1. Fe2P-type dicobalt phosphide: DFT-PBE N(E) within ~0.4 eV of E_F 0.989 states/eV per atom, DOS spin polarization near E_F -59.12 %, largest local spin magnetic moment μ_spin 0.818 Bohr magnetons
2. ordered Sn0.75Ge0.25O2 (C2/m), neutral oxygen-site vacancy (site 1 of 3), 36-atom cell, from the pure elements: DFT-PBE (remark: doubtful) defect formation energy 3.26 eV